Calculations on the (100) surface plane of IrMgP (space group Pnma, no. 62) (t<sub>film</sub> = 12.7 Å) with LDA (remark: doubtful) yield a DOS near E<sub>F</sub> (about ±0.2 eV) of 0.408 states/eV per atom.

With LDA, we obtain for the point defect I<sub>S</sub> (site 1 of 3) in MoSTe (space group P3m1, no. 156) (1 of 12 replaced) (remark: doubtful: it includes the strain energy of another functional's geometry) an energy of substitution of 1.48 eV.

Calculations on the (110) surface plane of CdZn<sub>2</sub>S<sub>3</sub> (space group Cmc2<sub>1</sub>, no. 36) (t<sub>film</sub> = 11.7 Å) with r²SCAN yield an ionization potential (IP) of 6.28 eV.

Calculations on RuY<sub>6</sub>Sb<sub>2</sub> (space group P-62m, no. 189) with GGA-PBEsol yield a DOS near E<sub>F</sub> (about ±0.4 eV) of 1.022 states/eV per atom.

With PET-MAD-S 1.6 (machine-learned potential), we obtain for the point defect Zr<sub>Hf</sub><sup>0</sup> in MoZr<sub>2</sub>HfC<sub>4</sub> (space group R3m, no. 160) (32-atom simulation cell, with respect to the elemental phases) (remark: doubtful: the cells may differ in a second way, such as a distortion that only some of them made, so their differences needn't come from the stated change) a formation enthalpy of 0.05 eV.

With PET-MAD-S 1.6+D3(BJ) (machine-learned potential), we obtain for the point defect V<sub>N</sub><sup>0</sup> (next to 1 In and 5 Sc) in ordered Sc<sub>0.625</sub>In<sub>0.375</sub>N (space group Cmmm, no. 65) (32-atom simulation cell, with respect to the elemental phases) a formation enthalpy of 3.69 eV.

Calculations on the (100) surface plane of ordered CdS<sub>0.8</sub>Se<sub>0.2</sub> (space group I-4, no. 82) (t<sub>film</sub> = 18.6 Å) with HSE yield a mean distance to the closest neighbouring atom of 2.493 Å, a film thickness (nucleus to nucleus) of 18.41 Å and a minimum nearest-neighbour distance of 2.329 Å.

Calculations on the point defect Nb<sub>Zr</sub> in Al<sub>3</sub>Au<sub>2</sub>IrZrHf<sub>2</sub> (space group Amm2, no. 38) (1 of 4 replaced) with LDA (remark: doubtful: it includes the strain energy of another functional's geometry) yield an energy of substitution of 1.18 eV.

With r²SCAN, we obtain for the point defect In<sub>Zn</sub> (site 2 of 3) in Zn<sub>3</sub>HgCd<sub>3</sub>Te<sub>7</sub> (space group Cm, no. 8) (1 of 9 replaced) a lattice constant a of 15.02 Å, a b-axis length of 4.547 Å, a c of 13.54 Å, an average of the 4 shortest interatomic distances from the doping site of 2.898 Å and a relative variation of the volume per atom of 1.924 %.

Calculations on Ga5As4Sb (space group I-4m2) with HSE yield a theoretical band-gap energy of 0.92 eV.

With vdW-DF2, we obtain for AgNb<sub>5</sub> (space group P2/m, no. 10) a theoretical band-gap energy of 0.00 eV.

With r²SCAN, we obtain for the (110) surface plane of Ba<sub>2</sub>As (space group Fm-3m, no. 225) (t<sub>film</sub> = 13.6 Å) a theoretical band-gap energy of 0.00 eV.

Calculations on the (10-10) surface of ZrPo (space group P63/mmc) (16.3 Å film) with PET-MAD-S 1.6 (machine-learned potential) yield a surface energy per unit area of 0.55 J/m2.

Calculations on Ga substituting for Sb in AmSb (space group R-3m) (1 in 14) with LDA (remark: doubtful) yield a DOS near E<sub>F</sub> (about ±0.4 eV) of 2.391 states/eV per atom.

With HSE, we obtain for Zn<sub>2</sub>MgSSe<sub>2</sub> (space group Imm2, no. 44) a theoretical band-gap energy of 2.82 eV.

Calculations on Mg substituting for Zn (4-fold site) in ThZn4 (space group I4/mmm) (1 in 20) with r²SCAN yield a DOS near E<sub>F</sub> (about ±0.4 eV) of 0.514 states/eV per atom.